formula; symmetry; case; method; calculated bandgap [eV]
Cr2ZrS4; -; (001) film, about 11 Å thick (on the ordered crystal's own axes), with Te for the outermost S; HSE06; 0.0
Fr3OI; P63/mmc, No. 194; (10-10) facet, 14.1 Å film; TM; 1.4
AlCuLu; P-62m, No. 189; (10-10) facet, 18.1 Å film; r2SCAN; 0.0
Al2AgTi; I-4m2, No. 119; (100) facet, 9.7 Å film; WC; 0.0